DFT results

| Crystal | Case | Functional | Remark | Result |
|---|---|---|---|---|
| Hf0.5Zr0.5O2:Fe (Pca2₁, 12.5% cation-site substitution, 3.12% of O sites vacant for charge balance) | stress-free, one quasi-random Hf14Zr14Fe4O62 cell, uniform polarization reversal with the polar and spacer layers swapping roles | DFT (LDA) | not checked against measurements; an electronic state is unsure | polarisation switching barrier 65.1 meV per formula unit; E_reversed − E_initial (dopants fixed in place) 44.2 meV per formula unit; spontaneous polarisation along c, taken as half the switched charge 47.6 μC cm⁻² |
| rutile-type IrO2 | - | TASK | not checked against measurements | spin-summed Fermi surface area 25.5 Å⁻²; average Fermi velocity 3.84 ×10⁵ m/s; g(EF), electronic density of states per atom at the Fermi level 0.455 states/(eV atom) |